As5In7Sb2 (C2/m, #12) / DFT (PBEsol) / density of states within about 0.4 eV of the Fermi level 0.516 states/eV per atom